At the LDA level, a neutral Si vacancy in Ge11Si [C2] (48-atom cell, Si-rich) (remark: doubtful: it includes the strain energy of another functional's geometry) shows a formation energy E<sub>f</sub> of 2.05 eV.
At the r2SCAN+D3(BJ)-ATM level, a neutral C<sub>i</sub> center in monoclinic La<sub>3</sub>InO<sub>3</sub> (lanthanum indium oxide) [#12] (28-atom supercell, referenced to the pure elements) shows a formation energy E<sub>f</sub> of 1.45 eV.
According to PET-MAD-S 1.6 (machine-learned potential), a neutral Ga<sub>Y</sub> center in cubic Y-Ga compound YGa<sub>3</sub> [#221] (32-site supercell, μ_Y at the Y-rich limit) has a formation energy E<sub>f</sub> of 4.14 eV.
According to PET-OMat-S+D3(BJ) (machine-learned potential), a neutral V<sub>As</sub> center in hexagonal SrAuAs (strontium gold arsenide) [#194] (24-atom supercell, referenced to the pure elements) has a formation energy E<sub>f</sub> of 2.33 eV.
According to PBEsol, a neutral V<sub>Pd</sub> center (site 2 of 4) in tetragonal Pd-Au-In compound Pd<sub>9</sub>AuIn<sub>2</sub> [#123] (24-atom supercell, referenced to the pure elements) has a formation energy E<sub>f</sub> of 1.21 eV.
According to r2SCAN+rVV10+SOC, a neutral H<sub>i</sub> center in tetragonal Sr<sub>2</sub>MgIr<sub>4</sub>Ge<sub>3</sub> (strontium magnesium iridium germanide) [#115] (30-atom supercell, referenced to the pure elements) (remark: doubtful: it includes the strain energy of another functional's geometry) has a formation energy E<sub>f</sub> of -0.02 eV.
At the r2SCAN+SOC level, a neutral H<sub>i</sub> center in monoclinic La-Ir-Ni compound La<sub>2</sub>Ir<sub>2</sub>Ni [#12] (30-atom supercell, referenced to the pure elements) (remark: doubtful: it includes the strain energy of another functional's geometry) shows a formation energy E<sub>f</sub> of -0.24 eV.
At the r2SCAN level, a neutral V<sub>O</sub> center (6-fold site) in tetragonal Ba<sub>2</sub>LaNbO<sub>6</sub> (barium lanthanum niobium oxide) [#87] (40-atom supercell, referenced to the pure elements) (remark: doubtful: it includes the strain energy of another functional's geometry) shows a formation energy E<sub>f</sub> of 6.85 eV.
At the HSE06 level, a neutral Al vacancy (site 1 of 2) in HfZr2Rh2NiAl3 [Cm] (27-atom cell, from the pure elements) (remark: doubtful: it includes the strain energy of another functional's geometry) shows a formation energy E<sub>f</sub> of 3.00 eV.
At the PET-OMat-S (machine-learned potential) level, a neutral V<sub>Br</sub> center (site 1 of 3) in monoclinic AgPbBr<sub>3</sub> (silver lead bromide) [#6] (35-atom supercell, referenced to the pure elements) shows a formation energy E<sub>f</sub> of 2.15 eV.
At the HSE06 level, a neutral V<sub>In</sub> center in tetragonal Sc-In compound ScIn [#123] (32-site supercell, μ_Sc at the Sc-rich limit) (remark: doubtful: it includes the strain energy of another functional's geometry) shows a formation energy E<sub>f</sub> of 1.20 eV.
According to r2SCAN, a neutral O interstitial in FePd9Sn2 [P4/mmm] (24-atom cell, from the pure elements) (remark: doubtful: it includes the strain energy of another functional's geometry) has a formation energy E<sub>f</sub> of 1.53 eV.
According to r2SCAN, a neutral Ga-on-In antisite (site 2 of 2) in Sc3In3Ga2N8 [C2/m] (48-atom cell, from the pure elements) has a formation energy E<sub>f</sub> of -0.39 eV.
At the PBEsol level, a neutral V<sub>Sc</sub> center (12-fold site) in tetragonal Sc-Zr-Cu compound Sc<sub>4</sub>ZrCu [#123] (24-atom supercell, referenced to the pure elements) shows a formation energy E<sub>f</sub> of 2.14 eV.
At the r2SCAN level, a neutral O<sub>i</sub> center in triclinic NiTeO<sub>4</sub> [#2] (36-atom supercell, referenced to the pure elements) shows a formation energy E<sub>f</sub> of 2.97 eV.
According to N12, a neutral Sb vacancy (site 1 of 6) in InGaSb2 [Pm] (24-atom cell, from the pure elements) has a formation energy E<sub>f</sub> of 2.23 eV.